Computed values

[r2SCAN+rVV10] wurtzite-type ZnO with magnesium substituted on 33.3% of the cation sites, (0001) film, 0% biaxial strain, one Zn32Mg16O48 SQS: density = 4.797 g/cm³, effective polar phonon frequency (perpendicular to c) = 442 cm-1, effective polar phonon frequency (along c) = 408 cm-1
[r2SCAN+rVV10] tetragonal (P42/nmc) ZrO2 with Al on 6.25% of the cation sites and W on 3.12% of the cation sites, stress-free, one quasi-random Zr29Al2WO64 cell (remark: the tetragonal cell is distorted, and is tetragonal only on average): density = 6.025 g/cm³, effective polar phonon frequency = 231 cm-1
[rev-vdW-DF2] solid Ir(C6H8)(C5H4Me) (C6H8 has SMILES C1=CCCC=C1), crystalline molecular solid, P21/c symmetry, primitive-cell Z = 4: density = 2.431 g/cm³, lattice constant along the unique axis = 27.185 Å, lowest optical phonon wavenumber at Γ = 18 cm-1
[r2SCAN+rVV10] Hf0.5Zr0.5O2:Sc (Pca2₁, 6.25% cation-site substitution, 1.56% of O sites vacant for charge balance), (111) film, +3% biaxial strain, one Hf15Zr15Sc2O63 SQS: density = 7.714 g/cm³, effective polar phonon frequency = 259 cm-1
[r2SCAN+rVV10] P42/nmc tetragonal Hf0.5Zr0.5O2, Y on 6.25% of cation sites, compensating O vacancies on 1.56% of O sites, coherent with the (111) plane of the polar phase at +1% biaxial strain, in its own most stable orientation, one SQS supercell (Hf15Zr15Y2O63) (remark: the tetragonal cell is distorted, and is tetragonal only on average): density = 8.032 g/cm³, effective polar phonon frequency = 228 cm-1
[r2SCAN+rVV10] polar orthorhombic (Pca21) Hf0.5Zr0.5O2 with Er on 12.5% of the cation sites and compensating vacancies on 3.12% of the O sites, stress-free, one quasi-random Hf14Zr14Er4O62 cell: density = 8.266 g/cm³, effective polar phonon frequency = 287 cm-1
[r2SCAN+rVV10] wurtzite-type Al0.83Sc0.17N with gadolinium substituted on 4.17% of the cation sites, zero external stress, random alloy modelled by one Al38Sc8Gd2N48 SQS: density = 3.649 g/cm³, effective polar phonon frequency (perpendicular to c) = 622 cm-1, effective polar phonon frequency (along c) = 535 cm-1
[r2SCAN+rVV10] zinc- and zirconium-codoped wurtzite GaN, with 16.7% and 16.7% of cation sites occupied, respectively, zero external stress, random alloy modelled by one Ga32Zn8Zr8N48 SQS: density = 5.969 g/cm³, effective polar phonon frequency (perpendicular to c) = 516 cm-1, effective polar phonon frequency (along c) = 423 cm-1